Calculated properties

At the r²SCAN level, an ordered alloy with Cu on 1 of 16 Mo sites in Mo (Im-3m, #229) (charge-neutral Mo15Cu cell with Pm-3m symmetry, uniaxial tensile loading along [100], all other stress components relaxed to zero) shows a d(Mo–Mo) (most elongated Mo–Mo bond, tensile strain ε = 11.2%) of 3.546 Å, a d(Mo–Mo) (most elongated Mo–Mo bond, tensile strain ε = 12.5%) of 3.592 Å, a d(Mo–Mo) (most elongated Mo–Mo bond, tensile strain ε = 13.8%) of 3.633 Å and a d(Mo–Mo) (most elongated Mo–Mo bond, tensile strain ε = 15%) of 3.670 Å. At the HSE06-D3(BJ)//r2SCAN+rVV10 level, the reaction N-AlMe2* + H → N-AlMe(CH2)* + H2 (hydrogen abstraction by a radical; following N-H* + AlMe3 → N-AlMe2* + CH4; the grafted Al is bonded to one N and one NH2 of the surface) on NH2/H-terminated AlN(10-10) (one NH2 per surface Al, one H per surface N) (0.93 nm² supercell) (remark: not checked against measurements) shows a reactant adsorption energy (negative if bound) of -0.13 eV. At the HSE06 ΔSCF on r2SCAN+rVV10 geometries level, a surface O atom (bonded to Si, and to La of the adsorbate; level with the adsorbate-free surface's top heavy atom) beside the adsorbed product of the step O-La(C5H5)2* + O3 → O-La(C5H5)(C5H5O3)* (earlier: LaCp3 binds at O-H and loses Cp as CpH) on α-cristobalite SiO2(101) surface with 4.9 single silanol groups per nm² (adsorbate coverage of 0.61 per nm²) (remark: its lab check passed, but had no case like this; the product may have lower forms) shows an O 1s binding energy (referenced to the vacuum level of the adsorbate-free surface, calibrated to one measured line) of 535.62 eV and an O 1s core-level shift with respect to the substrate line of -2.33 eV. According to optB88-vdW on rev-vdW-DF2 geometries, an ordered monolayer of the alcohol C8H18O (R-OH → RO* + ½ H2, R = octyl) on clean Au(111) single-crystal surface (3.92 molecules per square nanometre, with 2 in the computational cell) (remark: this kind of calculation missed its lab check; such changes were mostly too negative; noisy by about 0.05 eV; without the herringbone reconstruction) has a work function change upon coating of -0.72 eV. According to RPBE at r2SCAN's lattice, Al on Zr's site next to C on O's site in monoclinic ZrO2 (P21/c) (charge +2, at a 3-fold site of O, C1 symmetry) has a ⟨d(C–O)⟩ over 2 O neighbors of the defect C of 1.369 Å and a ⟨d(Al–O)⟩ over 3 O neighbors of the defect Al of 1.872 Å. According to r2SCAN+rVV10, MoF6 adsorbed on bare monoclinic HfO2(001) (coverage 0.95 per nm², reacted: split into MoF4 (on Hf and O) and 2 × F (on Hf), 2 Mo-F bonds opened) (remark: not checked against measurements; the surface is metastable, as it has a lower form; other products may be lower) has an energy of reactive adsorption from the gas phase, negative for exothermic adsorption of -5.73 eV. At the r2SCAN+rVV10//rev-vdW-DF2 level, SiH adsorbed on Ir(100) (surface cell area 1.19 nm²) shows a ΔE_f per adsorbate at 0.8 nm^-2 vs. SiH4(g) and H2(g), mean of -3.31 eV, a ΔE_f per adsorbate at 2.5 nm^-2 vs. SiH4(g) and H2(g), mean of -3.33 eV, a ΔE_f per adsorbate at 5.0 nm^-2 vs. SiH4(g) and H2(g), mean of -3.38 eV, a ΔE_f per adsorbate at 7.6 nm^-2 vs. SiH4(g) and H2(g), mean of -3.24 eV, a ΔE_f per adsorbate at 8.4 nm^-2 vs. SiH4(g) and H2(g), mean of -3.09 eV and a ΔE_f per adsorbate at 10.1 nm^-2 vs. SiH4(g) and H2(g), mean of -2.84 eV. At the HSE06 ΔSCF on r2SCAN+rVV10 geometries level, a C atom (in C2H6AlO; bonded to 3 H and C) of the adsorbed product of the step O-AlEt2* + H2O → O-AlEt(OH)* + C2H6 (earlier: AlEt3 monomer binds at O-H and loses Et as C2H6) on (0001) face of hexagonal-phase La2O3 after hydroxylation, with OH at an areal density of 10.0 nm⁻² (adsorbate coverage of 0.83 per nm²) (remark: its lab check passed, but had no case like this; one of several forms of this termination; the surface is metastable, as it has a lower form; the product may have lower forms; a little less sure, as it converged slowly) shows a C 1s binding energy (referenced to the vacuum level of the adsorbate-free surface, calibrated to one measured line) of 289.09 eV. At the r²SCAN level, S on N's site at the threading edge (a-type) dislocation in GaN (P63mc, #186) (Burgers vector 1/3⟨11-20⟩, line along [0001], glide plane (1-100), core structure: 8 ring, one defect per 10.4 Å of line) shows a d_NN(S) at the dislocation core, q = +1 of 2.28 Å, a net atomic charge of S at the dislocation core from Löwdin population analysis, charge state +1 of -0.10 e, a core-centre distance of the minimum-energy site, charge +1 of 2.3 Å and an excess Voronoi volume of its most stable site in the clean dislocation core, for charge state +1 of 10.5 %. At the rev-vdW-DF2 level, Ti(N(CH3)2)2Cl2 adsorbed on Al-terminated Al3Ti(110) precovered with 7.1 CH3 per nm² (surface cell area 1.4 nm²) (remark: an adsorbed state may be short-lived; the layer has a lower arrangement that the search missed; the layer is metastable) shows an adsorbate-induced work function change of 0.17 eV and a harmonic ν_max of the adsorbate of 3031 cm^-1. According to r2SCAN-D4//ωB97X-D3(BJ), the gas-phase dissociative ionization e⁻ + Hf(OMe)4(PMe3) → Hf(OMe)4 + PMe3⁺ + 2 e⁻ (remark: not checked against measurements) has a thermodynamic threshold (T = 0 K) of 8.03 eV. At the r²SCAN level, an O atom (of a hydroxyl; neighbours Zn at 1.94 Å (which has 5 O), In at 2.13 Å (4 O); H at 0.977 Å; 0.98 Å from the defect) at interstitial H (charge -1; as a hydroxyl; nearest metals Zn at 2.3 Å, Zn at 2.4 Å, Ga at 2.6 Å, In at 2.6 Å and In at 3.0 Å) in amorphous In-Ga-Zn-O (In:Ga:Zn = 1:3:2) (remark: such values missed their lab check; a learned potential made the glass; metals trap two of the electrons, and in HSE06 such forms are almost never as stable as charge +1) shows a ¹⁷O quadrupole coupling C_Q (eQV_zz/h) of 6.17 MHz and an EFG asymmetry parameter η of 0.64. At the HSE level, In on Si's site with added H near the interface of pseudomorphic Si0.75Ge0.25 on Si(001) (located in Si0.75Ge0.25, interface 1 at a distance of 3.4 Å) (remark: one site in one model; not checked against measurements) shows a passivation energy referenced to molecular H2 (negative = exothermic, E_F at mid-gap of Si0.75Ge0.25) of 0.54 eV. At the r²SCAN level, a Ga atom (bonded to 5 O at 1.91 to 2.03 Å) in amorphous Ga2O3 (defect-free, quenched sample 6) (remark: such values missed their lab check; a learned potential made the glass) shows a quadrupole interaction constant C_Q of the ⁷¹Ga nucleus of 16.2 MHz and an EFG asymmetry parameter η of 0.69. According to harmonic transition-state theory on optB88-vdW//rev-vdW-DF2, the reaction Cu(CH3NC(CH2)NCH3)* → Cu* + CH3NC(CH2)NCH3* on Al/Cu-terminated θ-CuAl2(101) (remark: the same calculation in rev-vdW-DF2 missed its lab check on barriers; the saddle has no imaginary mode on a rigid slab) has a decadic logarithm of the forward rate coefficient in s⁻¹ at 200 °C of 8.2, a decadic logarithm of the forward rate coefficient in s⁻¹ at 300 °C of 9.0, a decadic logarithm of the forward rate coefficient in s⁻¹ at 400 °C of 9.6 and a log10(k_rev/s⁻¹) at 300 °C, per site at unit coverages of 7.7. According to harmonic transition-state theory on r2SCAN+rVV10//rev-vdW-DF2, the reaction Ru(Me-amd)2(CO)2* → Ru(Me-amd)2(CO)* + CO* on Ru(10-15) precovered with 1.8 Me-amd per nm² (1.69 nm² cell, Me-amd: N,N'-dimethylacetamidinate) (remark: the same calculation in rev-vdW-DF2 missed its lab check on clean surfaces' barriers; may be too fast, as any rise to the separated fragments isn't counted) has a decadic logarithm of the forward rate coefficient in s⁻¹ at 200 °C of 6.5, a decadic logarithm of the forward rate coefficient in s⁻¹ at 300 °C of 7.5 and a decadic logarithm of the forward rate coefficient in s⁻¹ at 400 °C of 8.3. According to RPBE, a Ti_Ru substitutional defect at the Σ9 (221)[1-10] symmetric tilt GB in RuAl (CsCl type) (one impurity atom per 0.80 nm²) (remark: not checked against measurements; the fracture surfaces are metastable) has a Rice-Wang change in work of separation per solute atom, solute at its most stable site on either fracture surface (negative if embrittling) of -0.46 eV. According to r2SCAN+rVV10, layered hexagonal ZnO alloyed with Li and Al (4.17% and 4.17% of the cation sublattice, respectively), flat layers imposed (zero pressure, one Zn44Li2Al2O48 SQS) has a cell volume normalised by the number of cation sites of 22.12 Å³ and an axial ratio c/a of 1.300. At the r2SCAN+rVV10 level, a magnesium dopant on an aluminum site in ordered Ga0.5Al0.5Sb (P-4m2, #115) (chemically ordered alloy) shows a magnesium Bader net charge at a total defect charge of -1 of 1.54 e. According to HSE, an O vacancy near the interface of SiO2 on Si3N4 (model 2) (layer: amorphous SiO2, distance from interface 1: 0.6 Å, bonded atoms: 2 Si) (remark: one site in one model; this method missed its lab check) has an effective correlation energy U for defect charge q = +1 of -0.19 eV, an effective correlation energy U for defect charge q = 0 of 2.77 eV and an effective correlation energy U for defect charge q = -1 of 1.24 eV. According to r2SCAN on HSE06 geometries, a zirconium dopant on an yttrium site next to a calcium dopant on an yttrium site in cubic Y2O3 (charge +1, spin 1/2, on the Y site with 6 O at a mean 2.28 Å and the Y site with 6 O at a mean 2.28 Å, about C1 symmetry, nucleus: Ca with 6 O at 2.34 to 2.50 Å, part of the defect, 2.5 Å from the atom with the most spin) has a quadrupole coupling constant e²qQ/h of ⁴³Ca of -4.83 MHz and an integrated spin magnetization in the atom's Voronoi volume of -0.002 electrons. According to r²SCAN, a Zn atom (bonded to 4 O; 3.11 Å from the defect) at two interstitial H from a split H2 (charge 0; as one H on metal and a hydroxyl; the metals nearest to either H are Zn at 1.7 Å, Zn at 1.7 Å, Zn at 2.3 Å, Zn at 2.4 Å and Zn at 2.6 Å) in amorphous In-Zn oxide (In:Zn = 1:5) (remark: such values missed their lab check; a learned potential made the glass) has a C_Q(⁶⁷Zn) of 21.2 MHz and an EFG asymmetry parameter η of 0.56. At the optB88-vdW//rev-vdW-DF2 level, SiH3Br* dissociation into SiH3* + Br* on ScSi(010) (Sc/Si termination, c < a < b setting) (remark: the same calculation in rev-vdW-DF2 missed its lab check; the saddle has no imaginary mode on a rigid slab; it probably has a faster way to split; the saddle is mainly another motion than the bond's breaking) shows a forward activation barrier from the adsorbed reactant of 0.01 eV and an apparent activation energy relative to the gas-phase reactant of -1.73 eV. According to RPBE on r2SCAN geometries, Fe on C's site in TiC (Fm-3m) (rich limits set by the pure elements or spontaneous vacancies, ignoring other compounds) (remark: not checked against measurements) has a defect formation energy of dissolved Fe, Ti-rich chemical potentials, bulk Fe reference of 3.94 eV and a defect formation energy of dissolved Fe, C-rich chemical potentials, bulk Fe reference of 4.44 eV.